r2SCAN+rVV10 gives orthorhombic NaHI2 (space group Pnma) an EFG V_zz (Na) of 0.20 ×10²¹ V/m², an EFG asymmetry parameter η at the Na site of 0.10, an absolute value of the nuclear quadrupole coupling constant of sodium of 0.505 MHz, a highest-frequency Na NQR line of 0.253 MHz, an EFG V_zz (H) of 0.49 ×10²¹ V/m² and an EFG asymmetry parameter η at the H site of 0.02.

r2SCAN+rVV10 gives triclinic C12H9BrCl3NO (space group P-1) an EFG V_zz (O) of 14.7 ×10²¹ V/m², an EFG asymmetry parameter η at the O site of 0.61, an absolute value of the nuclear quadrupole coupling constant of oxygen of 9.08 MHz, a highest-frequency O NQR line of 2.56 MHz, an EFG V_zz (N) of -7.78 ×10²¹ V/m² and an EFG asymmetry parameter η at the N site of 0.28.

r2SCAN+U predicts that tetragonal ZnFeSnO4 (space group P4_122) has an EFG V_zz (Zn) of 1.81 ×10²¹ V/m², an EFG asymmetry parameter η at the Zn site of 0.53, an absolute value of the nuclear quadrupole coupling constant of zinc of 5.34 MHz, a highest-frequency Zn NQR line of 1.53 MHz, an EFG V_zz (Fe) of 18.0 ×10²¹ V/m² and an EFG asymmetry parameter η at the Fe site of 0.18.

r2SCAN predicts that tetragonal Rh2FeAl (space group P4/mmm) has an EFG V_zz (Rh) of -2.16 ×10²¹ V/m², an EFG asymmetry parameter η at the Rh site of 0.47, an EFG V_zz (Fe) of 2.42 ×10²¹ V/m², an EFG asymmetry parameter η at the Fe site of 0.00, an EFG V_zz (Al) of 0.38 ×10²¹ V/m² and an EFG asymmetry parameter η at the Al site of 0.00.

r2SCAN predicts that orthorhombic SnTeO4 (space group Pnc2) has an EFG V_zz (Sn) of -5.84 ×10²¹ V/m², an EFG asymmetry parameter η at the Sn site of 0.72, an EFG V_zz (Te) of -33.4 ×10²¹ V/m² and an EFG asymmetry parameter η at the Te site of 0.28.

r2SCAN predicts that orthorhombic Hf3Ti4As4 (space group Immm) has an EFG V_zz (Ti) of -2.31 ×10²¹ V/m², an EFG asymmetry parameter η at the Ti site of 0.41, an absolute value of the nuclear quadrupole coupling constant of titanium of 13.8 MHz and a highest-frequency Ti NQR line of 2.91 MHz.

r2SCAN gives monoclinic AgZnSb (space group C2/m) an EFG V_zz (Sb) of -10.3 ×10²¹ V/m², an EFG asymmetry parameter η at the Sb site of 0.12, an absolute value of the nuclear quadrupole coupling constant of antimony of 136 MHz and a highest-frequency Sb NQR line of 40.6 MHz.

r2SCAN+rVV10 gives orthorhombic Ba2TiSe3S (space group Immm) an EFG V_zz (Ba) of -1.08 ×10²¹ V/m², an EFG asymmetry parameter η at the Ba site of 0.56, an absolute value of the nuclear quadrupole coupling constant of barium of 6.18 MHz, a highest-frequency Ba NQR line of 3.24 MHz, an EFG V_zz (Ti) of -1.69 ×10²¹ V/m² and an EFG asymmetry parameter η at the Ti site of 0.20.

r2SCAN predicts that orthorhombic CoNi (space group Pmmn) has an EFG V_zz (Co) of 2.39 ×10²¹ V/m², an EFG asymmetry parameter η at the Co site of 0.08, an absolute value of the nuclear quadrupole coupling constant of cobalt of 24.3 MHz, a highest-frequency Co NQR line of 5.20 MHz, an EFG V_zz (Ni) of -0.48 ×10²¹ V/m² and an EFG asymmetry parameter η at the Ni site of 0.27.

r2SCAN predicts that trigonal LiYPt2Ga2 (space group P-3m1) has an EFG V_zz (Li) of 0.02 ×10²¹ V/m², an EFG V_zz (Y) of -3.08 ×10²¹ V/m², an EFG asymmetry parameter η at the Y site of 0.00, an EFG V_zz (Ga) of 8.94 ×10²¹ V/m², an EFG asymmetry parameter η at the Ga site of 0.00 and an absolute value of the nuclear quadrupole coupling constant of gallium of 36.9 MHz.

r2SCAN predicts that triclinic NaZnHP2O7 (space group P-1) has an EFG V_zz (Na) of 1.01 ×10²¹ V/m², an EFG asymmetry parameter η at the Na site of 0.53, an absolute value of the nuclear quadrupole coupling constant of sodium of 2.55 MHz, a highest-frequency Na NQR line of 1.33 MHz, an EFG V_zz (Zn) of 2.17 ×10²¹ V/m² and an EFG asymmetry parameter η at the Zn site of 0.57.

r2SCAN+rVV10 predicts that AgAu2F12 (space group P-1) has an EFG V_zz (Ag) of -22.2 ×10²¹ V/m² and an EFG asymmetry parameter η at the Ag site of 0.32.

r2SCAN+rVV10 gives BaUTe4 (space group C2/m) an EFG V_zz (Ba) of -3.55 ×10²¹ V/m², an EFG asymmetry parameter η at the Ba site of 0.97, an absolute value of the nuclear quadrupole coupling constant of barium of 20.2 MHz and a highest-frequency Ba NQR line of 11.6 MHz.

r2SCAN+U gives Cu2AlF6 (space group Pnnm) an EFG V_zz (Cu) of -11.5 ×10²¹ V/m², an EFG asymmetry parameter η at the Cu site of 0.04, an absolute value of the nuclear quadrupole coupling constant of copper of 61.1 MHz, a highest-frequency Cu NQR line of 30.6 MHz, an EFG V_zz (Al) of 0.46 ×10²¹ V/m² and an EFG asymmetry parameter η at the Al site of 0.12.

r2SCAN gives trigonal Rb3ReO5 (space group P3_121) an EFG V_zz (Re) of -44.3 ×10²¹ V/m², an EFG asymmetry parameter η at the Re site of 0.11, an absolute value of the nuclear quadrupole coupling constant of rhenium of 2078 MHz and a highest-frequency Re NQR line of 622 MHz.

r2SCAN gives monoclinic Zr2IrSi (space group P2_1/m) an EFG V_zz (Si) of 1.50 ×10²¹ V/m² and an EFG asymmetry parameter η at the Si site of 0.71.

r2SCAN+rVV10 gives NH4SbF6 (space group C2/c) an EFG V_zz (N) of -0.173 ×10²¹ V/m², an EFG asymmetry parameter η at the N site of 0.27, an absolute value of the nuclear quadrupole coupling constant of nitrogen of 0.086 MHz, a highest-frequency N NQR line of 0.070 MHz, an EFG V_zz (Sb) of -2.49 ×10²¹ V/m² and an EFG asymmetry parameter η at the Sb site of 0.70.

r2SCAN gives MnCo3Si4 (space group R3) an EFG V_zz (Mn) of 0.99 ×10²¹ V/m², an EFG asymmetry parameter η at the Mn site of 0.00, an absolute value of the nuclear quadrupole coupling constant of manganese of 7.92 MHz, a highest-frequency Mn NQR line of 2.38 MHz, an EFG V_zz (Co) of 4.56 ×10²¹ V/m² and an EFG asymmetry parameter η at the Co site of 0.19.

r2SCAN gives monoclinic MgIn8Sn2 (space group C2/m) an EFG V_zz (Mg) of 0.66 ×10²¹ V/m², an EFG asymmetry parameter η at the Mg site of 0.41, an absolute value of the nuclear quadrupole coupling constant of magnesium of 3.15 MHz, a highest-frequency Mg NQR line of 0.917 MHz, an EFG V_zz (Sn) of 5.82 ×10²¹ V/m² and an EFG asymmetry parameter η at the Sn site of 0.31.

r2SCAN gives monoclinic Y6C2NS3 (space group C2/m) an EFG V_zz (C) of 0.29 ×10²¹ V/m², an EFG asymmetry parameter η at the C site of 0.46, an EFG V_zz (N) of -0.51 ×10²¹ V/m², an EFG asymmetry parameter η at the N site of 0.23, an absolute value of the nuclear quadrupole coupling constant of nitrogen of 0.251 MHz and a highest-frequency N NQR line of 0.202 MHz.

r2SCAN gives La4Pd3Si (space group Pmm2) an EFG V_zz (Si) of -2.05 ×10²¹ V/m² and an EFG asymmetry parameter η at the Si site of 0.48.

r2SCAN+rVV10 gives CaPa2S6 (space group P-31m) an EFG V_zz (S) of -0.81 ×10²¹ V/m², an EFG asymmetry parameter η at the S site of 0.39, an absolute value of the nuclear quadrupole coupling constant of sulfur of 1.35 MHz and a highest-frequency S NQR line of 0.693 MHz.

r2SCAN+rVV10 predicts that MgBi2 (space group C2/m) has an EFG V_zz (Mg) of -0.76 ×10²¹ V/m², an EFG asymmetry parameter η at the Mg site of 0.25, an absolute value of the nuclear quadrupole coupling constant of magnesium of 3.64 MHz and a highest-frequency Mg NQR line of 1.08 MHz.

r2SCAN+rVV10 gives monoclinic Sn2P2Se6 (space group P2_1/c) an EFG V_zz (Sn) of -6.99 ×10²¹ V/m², an EFG asymmetry parameter η at the Sn site of 0.52, an EFG V_zz (P) of 0.70 ×10²¹ V/m² and an EFG asymmetry parameter η at the P site of 0.41.

r2SCAN predicts that D022 TaPd3 (space group I4/mmm) has an EFG V_zz (Ta) of -7.19 ×10²¹ V/m², an EFG asymmetry parameter η at the Ta site of 0.00, an absolute value of the nuclear quadrupole coupling constant of tantalum of 551 MHz and a highest-frequency Ta NQR line of 118 MHz.

r2SCAN gives rhombohedral PaFeH6 (space group R-3m) an EFG V_zz (Fe) of -2.02 ×10²¹ V/m², an EFG asymmetry parameter η at the Fe site of 0.02, an EFG V_zz (H) of 0.93 ×10²¹ V/m², an EFG asymmetry parameter η at the H site of 0.58, an absolute value of the nuclear quadrupole coupling constant of hydrogen of 0.064 MHz and a highest-frequency H NQR line of 0.058 MHz.

r2SCAN+rVV10 gives tetragonal YBiS (space group P4/nmm) an EFG V_zz (S) of 1.38 ×10²¹ V/m², an EFG asymmetry parameter η at the S site of 0.00, an absolute value of the nuclear quadrupole coupling constant of sulfur of 2.32 MHz and a highest-frequency S NQR line of 1.16 MHz.

r2SCAN predicts that SrMgCu4 (space group F-43m) has an EFG V_zz (Sr) of 0.00 ×10²¹ V/m², an EFG V_zz (Mg) of 0.00 ×10²¹ V/m², an EFG V_zz (Cu) of -3.94 ×10²¹ V/m², an EFG asymmetry parameter η at the Cu site of 0.00, an absolute value of the nuclear quadrupole coupling constant of copper of 21.0 MHz and a highest-frequency Cu NQR line of 10.5 MHz.

r2SCAN+rVV10 predicts that triclinic C15H10ClFO3S (space group P-1) has an EFG V_zz (S) of 1.38 ×10²¹ V/m², an EFG asymmetry parameter η at the S site of 0.43, an absolute value of the nuclear quadrupole coupling constant of sulfur of 2.31 MHz, a highest-frequency S NQR line of 1.19 MHz, an EFG V_zz (Cl) of 35.1 ×10²¹ V/m² and an EFG asymmetry parameter η at the Cl site of 0.10.

r2SCAN+rVV10 predicts that triclinic RbGdP2S6 (space group P-1) has an EFG V_zz (Rb) of 1.86 ×10²¹ V/m², an EFG asymmetry parameter η at the Rb site of 0.86, an absolute value of the nuclear quadrupole coupling constant of rubidium of 6.02 MHz, a highest-frequency Rb NQR line of 3.36 MHz, an EFG V_zz (Gd) of 9.36 ×10²¹ V/m² and an EFG asymmetry parameter η at the Gd site of 0.51.

r2SCAN+U gives tetragonal WO2 (space group P4_2/mnm) an EFG V_zz (W) of 33.8 ×10²¹ V/m², an EFG asymmetry parameter η at the W site of 0.58, an EFG V_zz (O) of -2.23 ×10²¹ V/m², an EFG asymmetry parameter η at the O site of 0.46, an absolute value of the nuclear quadrupole coupling constant of oxygen of 1.38 MHz and a highest-frequency O NQR line of 0.398 MHz.

r2SCAN+U gives orthorhombic CsGdMnO3 (space group Cmcm) an EFG V_zz (Cs) of 12.3 ×10²¹ V/m², an EFG asymmetry parameter η at the Cs site of 0.33, an absolute value of the nuclear quadrupole coupling constant of cesium of 1.02 MHz, a highest-frequency Cs NQR line of 0.216 MHz, an EFG V_zz (Gd) of 19.7 ×10²¹ V/m² and an EFG asymmetry parameter η at the Gd site of 0.54.